Simulation summary

At the HSE level, RbGaGeBr5Cl (P1) (remark: doubtful: it includes the strain energy of another functional's geometry) shows an E_mix (ref. RbGaGeBr6 and RbGaGeCl6, both P312) of 0.001 meV per atom.
According to PBEsol+D3(BJ), RbGaGeBr2Cl4 (C2) (remark: doubtful: it includes the strain energy of another functional's geometry) has an E_mix (ref. RbGaGeBr6 and RbGaGeCl6, both P312) of -1.898 meV per atom.